formula; space group; method; result; observed
monoclinic BiMgGa₂O₆; C2/c; r2SCAN; "elastic constant C11 163 GPa; elastic constant C12 78.5 GPa; elastic constant C13 91.7 GPa; elastic constant C22 176 GPa; elastic constant C23 101 GPa; elastic constant C33 241 GPa"; -
monoclinic La₃AgO₆; P2/m; r2SCAN; conduction-band effective mass 1.70 m_0; -
monoclinic Ba₂AgAlS₄; P2₁/c; r2SCAN+rVV10; "effective mass of electrons along the crystallographic a axis 0.31 m_0; out-of-plane (⊥ ab) electron effective mass m* 0.65 m_0; b-axis electron effective mass 0.88 m_0"; -
monoclinic Sr₆Co₃FeO₁₂; C2; r2SCAN+U; "300 K effective density of valence-band states NV 2.4e+20 cm^-3; separation of the two highest valence bands in the VBM spin channel 0.01 eV; separation of the valence-band edges of the two spin channels 0.25 eV"; -
tetragonal CaCo₄Sn₄Ge₂; I4̄2m; r2SCAN; atomic volume 17.4 Å3/atom; -
triclinic C₄H₁₄Cl₂N₂S₂Te; P1̄; r2SCAN+rVV10; "elastic constant C44 6.9 GPa; elastic constant C55 5.5 GPa; elastic constant C66 4.8 GPa; elastic constant C14 0.5 GPa; elastic constant C15 2.5 GPa; elastic constant C16 0.2 GPa"; -
tetragonal Sr₂MgRh₄Sb₃; P4̄m2; r2SCAN; "mean Sr Bader volume 18.4 Å^3; mean Mg Bader volume 6.5 Å^3; mean Rh Bader volume 24.3 Å^3; mean Sb Bader volume 24.8 Å^3"; -
orthorhombic La₂S₃; Pnma; r2SCAN+rVV10 shifted to the HSE06 gap; "index of refraction for a-polarized light (589 nm) 2.79; refractive index at 589 nm for light polarized along b 2.81; c-axis refractive index at 589 nm 2.89"; La2S3 (phase not stated): refractive index = 2.85 (at 589 nm, only one index listed)
bcc La; -; r2SCAN; ΔHf 0.10 eV/atom; -
triclinic C₆H₁₂O₁₄P₂Zn; P1̄; r2SCAN+rVV10; "mean Bader charge on zinc atoms 1.50 e; mean Bader charge on hydrogen atoms 0.48 e; mean Bader charge on carbon atoms 0.72 e; mean Bader charge on phosphorus atoms 3.87 e; mean Bader charge on oxygen atoms -1.38 e"; -
tetragonal La₂Pd₃AgSb₄; P4̄m2; r2SCAN; "mean La Bader volume 24.0 Å^3; mean Pd Bader volume 21.5 Å^3; mean Ag Bader volume 20.3 Å^3; mean Sb Bader volume 25.4 Å^3"; -
cubic Ti₃AuO; Pm3̄m; r2SCAN; "bare conduction-electron plasma energy Ep 3.71 eV; lowest plasmon energy ħω_pl 13.56 eV; solar-weighted absorptance of an optically thick sample 43 %; T_lum (film thickness 10 nm) 20 %; mean imaginary dielectric constant ε₂ due to interband transitions at wavelengths of 800 to 2500 nm 35"; -
monoclinic Y₃Pt₄Si₂; C2/m; r2SCAN; "absorptive part of the interband relative permittivity at 0.5 eV 66; absorptive part of the interband relative permittivity at 0.75 eV 54; absorptive part of the interband relative permittivity at 1 eV 41; absorptive part of the interband relative permittivity at 1.25 eV 31; absorptive part of the interband relative permittivity at 1.5 eV 20; absorptive part of the interband relative permittivity at 2 eV 12"; -
cubic NiPt₂Se₄; Fd3̄m; HSE06; computed band gap with SOC 0.00 eV; -
orthorhombic Rb₃BrF₂; Immm; HSE06; computed VBM–CBM gap 5.80 eV; -
Mn2(OH)2BrCl; P3m1; r2SCAN+U+rVV10 shifted to the HSE06 gap; "ordinary-ray index of refraction at a wavelength of 589 nm 1.90; c-axis refractive index at 589 nm 1.91"; -
monoclinic Ni(NH₃)₄(NO₂)₂; C2/m; r2SCAN+U+rVV10; "H 1s PDOS per atom integrated over occupied states 0.5; hydrogen 1s band centre (filled states only, valence band top at zero) -7.26 eV"; -
Mg2Ga2Sn; P4/mbm; r2SCAN; density of electronic states at εF 0.35 per eV per atom; -
tetragonal ZnGa₅Bi; P4/mmm; r2SCAN; "CIELAB lightness L* 95; a* coordinate in CIELAB color space 0.00; CIELAB yellow-blue coordinate b* 2; C* 2"; -
La2MgIr3Sb4; P-4m2; r2SCAN; "small-sphere absorption in water over the 400–700 nm range 15 μm²/μm³; small-sphere absorption in water over the 700–1350 nm range 8.5 μm²/μm³"; -
tetragonal ZrCrB; P4/nmm; r2SCAN; ΔHf -0.40 eV/atom; -
Fe3Co3Si2; Pmmm; r2SCAN; on-site magnetic moment m_Si -0.07 μ_B; -
orthorhombic BaZnTe₂O₇; Ama2; r2SCAN; "Te 5p PDOS per atom integrated over occupied states 1.6; tellurium 5p band centre (filled states only, valence band top at zero) -5.05 eV; O 2p PDOS per atom integrated over occupied states 5.1; oxygen 2p band centre (filled states only, valence band top at zero) -2.73 eV"; -
orthorhombic La₄CuTe₃; Cmmm; r2SCAN+rVV10; compression modulus 57 GPa; -